Computed values

[HSE06] tetragonal Al2 Ge1 Ru2 Ta1 in I4/mmm: density of states within about 0.4 eV of the Fermi level = 0.281 states/eV per atom
[LDA] ZrMo3S2Te6 in P3m1: density of states within about 0.4 eV of the Fermi level = 0.393 states/eV per atom